Task: estimate the SG4 result for Al3CuPt4 [Pmmm] (P = 1.5 GPa).
Answer: V/N 13.8 A^3/atom

Q: What does DFT (LDA) give for Ag2SrSeTe [P3m1]?
A: The V/N is 24.9 A^3/atom.